Computed values

AlGa3O6 (R3), -2% biaxial strain in the (0001) plane / PBE / volume 9.5 Å³/atom
Cu2CdSnO4 (C2/m), +1% biaxial strain in the (001) plane / HSE03 / calculated band gap 1.19 eV
rhombohedral Mo1 S1 Te1 (R3m) / GW (G0W0 from PBE) / calculated band gap 0.57 eV
Hf3ZrS7Se (Cm), +2.4% uniaxial strain along [010] / PBE+D3(BJ) / lattice constant a 23.88 Å / lattice constant b 3.708 Å / lattice constant c 6.239 Å / density 5.778 g/cm³ / mean distance to the nearest neighbour 2.544 Å / shortest distance from Zr to its first shell of neighbours 2.541 Å
trigonal ordered In0.5Ga0.5S0.125Se0.875 (P3m1), -1.5% biaxial strain in the (0001) plane / r2SCAN+D3(BJ) / electron effective mass 0.17 m_e
orthorhombic Pb2 Si1 (Imm2) / PBEsol / density of states within about 0.2 eV of the Fermi level 0.187 states/eV per atom
Zr2FeAu3 (R-3m) / PET-OMat-S (machine-learned potential) (remark: without LO-TO splitting) / highest zone-center phonon 276 cm-1
Ca2PI (R-3m), -1.2% uniaxial strain along [11-20] / GLLB-SC / hole mass (harmonic mean over directions) 0.829 m_e
cubic Ag1 Co3 (Pm-3m) / PBEsol / density of states within about 0.2 eV of the Fermi level 1.191 states/eV per atom / mean Fermi velocity 2.892 10⁵ m/s / spin polarisation near the Fermi level -75.91 % / largest spin moment on one atom 1.779 μB
SnS2 (I4/m), +1.5% uniaxial strain along [001], other dimensions held / SevenNet-0 (machine-learned potential) / energy relative to the unstrained cell 1.637 meV/atom / uniaxial stress, positive in tension 1.210 GPa
trigonal Bi2 Mg2 Sr1 (P-3m1) / PET-OMAD-S+D3(BJ) (machine-learned potential) / volume 29.7 Å³/atom
Ga2Al2GeO8 (C2/m), -1% uniaxial strain along [001] / PBE / calculated smallest direct gap 3.081 eV
orthorhombic O6 Pb2 Sn1 Ti1 (Pmm2) / PBEsol / formation energy -1.94 eV/atom
orthorhombic Ba3 O9 Ti2 Zr1 (Amm2), +1% biaxial strain in the (100) plane / PBE / hole mass (harmonic mean over directions) 1.465 m_e / energy relative to the unstrained cell 1.242 meV/atom / mean in-plane stress, positive in tension 1.590 GPa
orthorhombic Ir2 O7 Sr3 (Ccce) / r²SCAN / longest distance from O to its first shell of neighbours 2.035 Å
orthorhombic ordered Ti0.75Zr0.25O2 (Pmm2) / PBEsol (remark: doubtful) / formation energy -3.13 eV/atom
orthorhombic Ni5 Pt1 (Cmmm), spins ferromagnetic / TPSS / magnetic moment 0.62 μB/atom
orthorhombic Fe5 Ni3 (Cmmm), +2.4% biaxial strain in the (100) plane / LDA (remark: doubtful) / longest distance from Fe to its first shell of neighbours 2.489 Å / strain normal to the (100) plane -1.042 %
monoclinic Cd6 S3 Se2 Te1 (Cm), -1% biaxial strain in the (001) plane / r²SCAN / lattice constant a 15.72 Å / lattice constant b 4.263 Å / lattice constant c 10.32 Å / density 5.258 g/cm³ / mean distance to the nearest neighbour 2.594 Å / shortest distance from S to its first shell of neighbours 2.547 Å
tetragonal ordered Mg0.5Cd0.25Zn0.25O (P4/mmm), +3% biaxial strain in the (001) plane, other dimensions held / LDA (remark: without LO-TO splitting) / highest zone-center phonon 577 cm-1
orthorhombic Cl4 Ga3 Ni3 P4 (Imm2), on the lattice of Fe3Ni3P4Cl4 / PBEsol (remark: doubtful) / density of states within about 0.4 eV of the Fermi level 0.284 states/eV per atom
magnesium oxide, +1.5% uniaxial strain along [110], other dimensions held / GLLB-SC / electron effective mass 0.40 m_e
tetragonal Fe1 Ni1 Pt2 (P4/mmm), +2.25% shear strain between [100] and [001] / optB86b-vdW / density of states within about 0.2 eV of the Fermi level 0.901 states/eV per atom / mean Fermi velocity 3.376 10⁵ m/s / spin polarisation near the Fermi level -53.99 % / largest spin moment on one atom 3.105 μB / energy relative to the unstrained cell 2.510 meV/atom / shear stress 2.662 GPa
orthorhombic Nb1 O4 Sb1 (Cmmm), at 4 GPa / PBEsol (remark: doubtful) / lowest optical phonon at the zone centre (negative if imaginary) -181.3 cm⁻¹